DFT results

tetragonal Ba$_2$Mg$_2$P$_2$O [I4/mmm, no. 139] by PBE0 -> computed smallest direct gap 1.814 eV
trigonal Pd$_2$AuSn$_2$ [P-3m1, no. 164] by WC -> energy of formation -0.38 eV per atom
tetragonal InScTi$_2$Ag$_2$ [I4mm, no. 107] by PBEsol+SOC -> density of states within about 0.4 eV of the Fermi level 1.134 states/eV per atom, largest spin moment on one atom 0.867 μB, largest orbital moment on one atom, in size 0.018 μB
tetragonal ordered Si$_{0.25}$Ge$_{0.75}$S$_2$ [I-42m, no. 121] by HSE06+D3(BJ) -> volume 21.1 Å³ per atom
cubic K$_2$NaBi [F-43m, no. 216] by PBEsol (remark: doubtful) -> lowest optical phonon at the zone centre (negative if imaginary) 69.50 cm⁻¹
monoclinic Ge$_3$S$_5$Se [Cm, no. 8], +3% biaxial strain in the (001) plane by optB88-vdW (remark: doubtful: the k-points may have missed a band edge, or a crossing of bands) -> computed band gap 0.25 eV
rhombohedral YAsO$_3$ [R3m, no. 160] by LDA -> volume 16.5 Å³ per atom
InN [F-43m], -1.2% biaxial strain in the (001) plane by r2SCANh -> computed smallest direct gap 0.413 eV [experiment: unstrained InN (zincblende, F-43m): band gap 0.61 eV (direct)]
Sc2ZnIn [Fm-3m], on the lattice of Sc2ZnAl by rVV10 -> density of states within about 0.2 eV of the Fermi level 0.807 states/eV per atom, mean Fermi velocity 2.479 10⁵ m/s
hexagonal dilithium peroxide [P-62m, no. 189], at 6 GPa by r²SCAN -> change in volume -6.291 %
hexagonal NaBeP [P-6m2, no. 187] by PET-OMAD-S (machine-learned potential) -> volume 17.1 Å³ per atom
monoclinic InGa$_2$Al$_3$As$_4$Sb$_2$ [Cm, no. 8], +3% uniaxial strain along [100] by r²SCAN -> longest distance from Sb to its first shell of neighbours 2.801 Å, mean transverse strain -0.737 %
Al3GaP2As2 [Amm2], -1.6% uniaxial strain along [100] by PBEsol (remark: without LO-TO splitting) -> top optical phonon 421 cm⁻¹
orthorhombic La$_2$RuGe [Amm2, no. 38] by r²SCAN -> electron-phonon coupling constant λ 0.494, electrons' mean free path at 300 K 3.812 nm
cubic MgZrRhZn [F-43m, no. 216] by r2SCAN-L -> density of states within about 0.2 eV of the Fermi level 0.705 states/eV per atom, mean Fermi velocity 4.122 10⁵ m/s
tetragonal NbZn$_2$Si [P4/mmm, no. 123] by HSE06 (remark: doubtful: it includes the strain energy of another functional's geometry) -> energy of formation -0.17 eV per atom
tetragonal K$_2$AlTlTe$_4$ [I-42m, no. 121] by LDA -> longitudinal speed of sound in a polycrystal 2.792 km/s, transverse speed of sound in a polycrystal 1.592 km/s, elastic Debye temperature 167.2 K
tetragonal Sr$_2$AgMg [P4/mmm, no. 123] by HSE06 (remark: doubtful) -> mean Fermi velocity 5.119 10⁵ m/s
tetragonal AgCu$_5$ [P4/mmm, no. 123] by MACE-MPA-0 (machine-learned potential) -> energy of formation 0.05 eV per atom
hexagonal HfPtGe [P-62m, no. 189] by r²SCAN -> volume 16.9 Å³ per atom
KIrS2 [R3m] by HSE06 -> computed band gap 2.31 eV
rhombohedral AgLi$_4$NBr$_2$ [R-3m, no. 166] by r2SCAN+D4 (remark: doubtful: it includes the strain energy of another functional's geometry) -> energy of formation -0.84 eV per atom
cubic HfNi$_3$ [Pm-3m, no. 221], on the lattice of HfIr3 by SOGGA -> lowest optical phonon at the zone centre (negative if imaginary) 105.8 cm⁻¹
tetragonal CsNa$_4$CuO$_2$Se [P4/mmm, no. 123] by r2SCAN+D3(BJ) -> energy of formation -1.15 eV per atom
Ti2SnN [R-3m] by HISS (remark: without LO-TO splitting) -> top optical phonon 602 cm⁻¹
Ag2GeS2Te [Cmc21] by HSE06 (remark: without LO-TO splitting) -> top optical phonon 406 cm⁻¹
Zr3V3SiAs2 [P-62m] by r²SCAN -> density of states within about 0.2 eV of the Fermi level 0.387 states/eV per atom, spin polarisation near the Fermi level 7.01 %, largest spin moment on one atom 1.496 μB
CuAuSn [I4/mmm], +1% biaxial strain in the (001) plane by HSE06 -> lowest optical phonon at the zone centre (negative if imaginary) 41.75 cm⁻¹
trigonal Rh$_2$In$_2$Sn [P-3m1, no. 164], +3% biaxial strain in the (0001) plane, other dimensions held by LDA -> computed band gap 0.00 eV
orthorhombic VWIrCu [Pmmm, no. 47] by PBEsol -> bulk modulus 276 GPa
half-Heusler HfRhAs [F-43m] by HSE06 -> volume 18.3 Å³ per atom
Ba6SrCa2Zn3 [Cmm2] by PET-MAD-S 1.6 (machine-learned potential) -> volume 43.1 Å³ per atom